Calculated properties

reaction Ru(EtCp)* → Ru* + (EtCp)* on Ru(10-11)
functional: r2SCAN+rVV10//rev-vdW-DF2
remark: this method puts whole depositions too far uphill
reaction energy with each species adsorbed separately: -0.15 eV